Calculated properties

We ran PBE0@PBE on ordered Ge<sub>0.5</sub>Si<sub>0.5</sub>O<sub>2</sub> in Cmmm, No. 65 and found that its calculated largest energy gap near the Fermi level is 5.402 eV and its calculated energy of the lowest unoccupied state relative to the highest occupied state is 5.402 eV.